r2SCAN ΔSCF on HSE06 geometries run on Al2SiO5-on-GaN heterostructure with (0001) substrate orientation, Ga atom (bonded to 1 H at 1.78 Å and 4 N at 1.97 to 2.02 Å; bonded to the added H; 4.2 Å into the GaN from the interface at the N face (000-1) of GaN) at interstitial H (charge -1; 4.9 Å into the GaN from the interface at the N face (000-1) of GaN) in a stack (remark: atoms' shifts narrowly missed their lab check; one small model of the interface) finished: Ga 2p XPS peak shift towards higher binding energy from the mean peak position inside defect-free GaN = -0.67 eV
RPBE on r2SCAN geometries run on uncovered Cu(111) substrate, one impact of a neutral 50 eV Ar atom, projectile launched 55° from the normal, aimed to miss one top-layer copper atom by 1.26 Å and another by 0.38 Å, 0 K substrate, taken when the projectile feels the strongest force (remark: not checked against measurements; one trajectory, not a mean) finished: PE vs. resting slab + distant projectile = 14.24 eV
r2SCAN on HSE06 geometries run on antiferrodistortive SrTiO3, Mg_Ti–F_O pair, q = 0, S = 1/2, O site (4 Sr + 2 Ti neighbors, mean distance 2.49 Å), point group ~C1 (remark: this charge is never the stable one; some of the distortion may be the host's own) finished: sum of F atomic spin populations = 0.00 electrons, sum of Mg atomic spin populations = 0.00 electrons, sum of O atomic spin populations = 1.08 electrons, sum of Sr atomic spin populations = -0.01 electrons, sum of Ti atomic spin populations = -0.06 electrons
DFT-r2SCAN run on amorphous Ga-Zn oxide (Ga:Zn = 2:1), O atom (bonded to 2 Ga and 1 Zn; 2.77 Å from the defect) at an O vacancy holding one H (charge +1; as H on metal; the missing O was bonded to 2 Ga and 1 Zn; nearest metals Zn at 1.7 Å, Ga at 1.8 Å, Ga at 3.1 Å, Ga at 3.3 Å and Ga at 3.3 Å) (remark: such values missed their lab check; a learned potential made the glass) finished: oxygen-17 quadrupolar coupling C_Q = 5.84 MHz, asymmetry parameter of the nuclear quadrupole interaction = 0.20
RPBE on r2SCAN geometries run on Ta2C in P-3m1, trigonal, vacancy-assisted Ti migration, substitutional on the Ta site, paired with a Ta vacancy, chemical potentials limited by the elemental phases or spontaneous vacancy formation, competing compounds neglected (remark: the same calculation in r2SCAN missed its lab check; diffusion in real samples may be far faster) finished: Q with thermal equilibrium vacancies (Ta-rich limit) = 8.29 eV, Q with thermal equilibrium vacancies (C-rich limit) = 7.30 eV
G0W0@ωB97X-D3(BJ)//ωB97X-D3(BJ) run on gaseous In(EtCp)Me2, name: (ethylcyclopentadienyl)dimethylindium (remark: not checked against measurements) finished: IE of occupied level 14, numbered from the top with degenerate levels merged = 20.1 eV, IE of occupied level 15, numbered from the top with degenerate levels merged = 21.5 eV, IE of occupied level 16, numbered from the top with degenerate levels merged = 21.9 eV, IE of occupied level 17, numbered from the top with degenerate levels merged = 23.8 eV, IE of occupied level 18, numbered from the top with degenerate levels merged = 23.9 eV, IE of occupied level 19, numbered from the top with degenerate levels merged = 24.5 eV
HSE06 on r2SCAN geometries run on amorphous In-Ga-O with In:Ga = 1:2, O atom (bonded to 3 Ga; 3.31 Å from the defect) at an O vacancy holding two H (charge +2; as one H on metal and a hydroxyl; the missing O was bonded to 2 In and 1 Ga; nearest metals Ga at 1.9 Å, In at 2.3 Å, In at 2.4 Å, In at 3.4 Å and Ga at 3.5 Å) (remark: such values missed their lab check; a learned potential made the glass; includes a lasting rearrangement of the glass) finished: oxygen-17 quadrupolar coupling C_Q = 6.59 MHz
PBEsol (partly with r2SCAN force constants) + T-matrix and Boltzmann transport run on 3C-SiC in F-43m, V on C's site, charge +1, 2 unpaired electrons, V relaxed off the site, like an interstitial beside a vacancy, no free-carrier scattering, 1e20 defects/cm³ (remark: the same calculation in r2SCAN missed its lab check on dopants that give free carriers; the defect's scattering is probably a little low; leaves out scattering by the defect's spin or reorientation; sensitive to a small gap between the defect's levels) finished: mean defect scattering rate of 2 THz phonons = 2.3 ns⁻¹, mean defect scattering rate of 3 THz phonons = 250 ns⁻¹, mean defect scattering rate of 4 THz phonons = 41 ns⁻¹, mean defect scattering rate of 6 THz phonons = 210 ns⁻¹, mean defect scattering rate of 8 THz phonons = 210 ns⁻¹, mean defect scattering rate of 12 THz phonons = 210 ns⁻¹